According to r2SCAN, the (110) surface plane of tetragonal SmNiAsO (space group No. 129) (remark: on (110), nearest to Ni) has a barrier to splitting gaseous H2 in r2SCAN of 0.41 eV, a barrier to splitting adsorbed H2 in r2SCAN of 0.57 eV, a transition-state energy for splitting H2 in r2SCAN of 0.41 eV and an energy of H2's fragments side by side in r2SCAN of -0.40 eV.
According to r²SCAN+rVV10, orthorhombic CaSn2O3 (space group No. 62) has a density of 5.03 g/cm³, an energy above competing phases of 114 meV/atom and a cohesive energy of 4.98 eV/atom.
According to r2SCAN, trigonal Rb2Hf6Ti9C12O6 (space group No. 162) has a shear modulus of 98 GPa and a Young's modulus of 245 GPa.
At the r²SCAN+rVV10 level, monoclinic NaAs (space group No. 14) shows a shear modulus of 16 GPa and a Young's modulus of 42 GPa.
According to r2SCAN, rhombohedral NpHfC2 (space group No. 166) has a shear modulus of 121 GPa and a Young's modulus of 299 GPa.
At the HSE06 level, BaTiN2 (space group P21/c) shows a computed band gap of 2.56 eV.
At the r2SCAN level, monoclinic Ti4V2C5 (space group No. 12) shows a volume of 10.6 Å³/atom.
According to HSE06, trigonal Ca2Sc2O5 (space group No. 164) has a computed band gap of 4.88 eV.
At the RPBE level, rhombohedral K4Zr3Se6 (space group No. 166) (compare: mixture) shows a volume in RPBE of 29.38 Å³ per atom and a formation energy in RPBE of -1.148 eV per atom.
At the r2SCAN level, hexagonal Ba2IrSi3 (space group No. 191) shows a magnetic moment of 0.00 μB/atom.
At the r2SCAN level, tetragonal CoIr4 (space group No. 87) shows a mean energy of a set of vacancies of 1.98 eV.
At the r²SCAN+rVV10 level, rhombohedral DyAg3Te3 (space group No. 148) shows a density-of-states mass of the electrons of 0.27 mₑ, a density-of-states mass of the holes of 0.85 mₑ, an electrons' least distance to the next band, among the states near their edge of 0.49 eV, an electron mass in the lightest direction of 0.13 mₑ, an electron mass in the heaviest direction of 0.47 mₑ and a distance from the electrons' edge to the other spin's of 0.00 eV.